hexagonal ReB₂ [P6₃/mmc, hexagonal], -2% uniaxial strain along [1-100] / r2SCAN (remark: without LO-TO splitting) / highest Γ-point phonon frequency 807 cm^-1
hcp Al [P63/mmc] / PBEsol (remark: without LO-TO splitting) / highest Γ-point phonon frequency 319 cm^-1